Computed values

| Crystal | Space group | Case | Theory | Remark | Result |
|---|---|---|---|---|---|
| ordered MoS₁.₅Se₀.₅ | P3m1, no. 156 | neutral S vacancy (site 2 of 3), pure-element reservoirs, 24-atom supercell | SevenNet-l3i5+D3(BJ) (machine-learned potential) | - | formation energy 3.13 eV |
| Al3P2As | P3m1 | neutral As vacancy, 24-atom cell | DFT-PBE | doubtful: the moment doesn't fit the electron count, so bands are partly filled on this k-mesh | net spin moment of the cell 0.778 μB; largest spin moment on one atom 0.038 μB |
| YScAl3N5 | Imm2 | - | DFT-PBEsol | - | hole mass (harmonic mean over directions) 0.411 m_e |
| ordered MoS₀.₅Se₁.₅ | P2/m, no. 10 | - | LAK | doubtful: it includes the strain energy of another functional's geometry | formation energy -0.69 eV per atom |